Computed values

Within DFT (PBEsol), Mg2Ag2Ga2SeS5 (P1) (remark: doubtful) is found to have a hole mass (harmonic mean over directions) of 1.011 m_e. Within PBEsol+SOC, the Nb-Mo-Pd compound NbMoPd (P4/nmm) (+1% (001) biaxial strain) is found to have a density of states within about 0.2 eV of the Fermi level of 0.711 states/eV per atom. Y2C electride was studied in hybrid DFT (HSE06), where its density of states within about 0.2 eV of the Fermi level equals 0.567 states/eV per atom and its mean Fermi velocity equals 2.235 10⁵ m/s. Within SevenNet-l3i5 (machine-learned potential), Mo2Al (P-3m1) is found to have a shear modulus (Hill average) of 30.23 GPa, a Young's modulus (Hill average) of 86.50 GPa, an elastic constant C11 of 287.6 GPa, an elastic constant C12 of 179.2 GPa, an elastic constant C13 of 170.2 GPa and an elastic constant C33 of 262.5 GPa. the Ti-In-Al compound Ti3InAl2 (P4/mmm) was studied in hybrid DFT (HSE06) (remark: doubtful: it includes the strain energy of another functional's geometry), where its formation energy equals -0.38 eV/atom. Within hybrid DFT (HSE06), CsRb2InBr3Cl (Pm) (+1.6% biaxial strain in (001), no Poisson relaxation) is found to have a calculated smallest direct gap of 4.224 eV. the Ti-Cr compound Ti3Cr2 (R-3m) was studied in SevenNet-0 (machine-learned potential) (remark: doubtful: it relaxed to a cell whose proportions differ from the given one's by over 8%), where its bulk modulus equals 126 GPa. Within SG4, the Ta-Nb compound TaNb2 (Cmcm) is found to have a volume of 17.6 Å³/atom.